When a free-standing (110)-cut membrane of rutile-structured SnO2 (P42/mnm) comprising 4 cationic layers (2×1 cell, with 2 HCl taken up on each face per 43 Å² cell) is calculated with one-shot HSE06 on r²SCAN+rVV10 orbitals and geometries (remark: not checked against measurements; sensitive to the arrangement of H; a one-shot gap may be too wide; the k-mesh can miss a band edge), the mean electron affinity of the two faces is 5.81 eV and the theoretical E_g (counting any surface states) is 2.04 eV.
We ran DFT-PBEsol on the 4-formula-unit SrTiO3 perovskite supercell with 3 Ba substituted for Sr (lowest arrangement found, (001) film at 0% biaxial strain, space group Pm, pseudocubic axes a ≤ b) (remark: the same calculation in r2SCAN+rVV10 missed its lab check; for one orientation of the dopants; the cell is polar, so this may be a frozen ferroelectric's response; r2SCAN+rVV10 missed a lab check of how strain shifts anatase's soft mode; omits the quantum motion that keeps real SrTiO3 non-polar) and found that its soft-mode frequency (E ∥ a) is 155 cm-1, its wavenumber of the soft transverse optical phonon polarised along b is 155 cm-1, its soft-mode wavenumber along c is 157 cm-1, its relative contribution of the soft mode to the lattice dielectric constant along a is 0.23, its Δε_soft/ε_ion along b is 0.23 and its fraction of the c-axis ionic permittivity due to the soft mode is 0.32.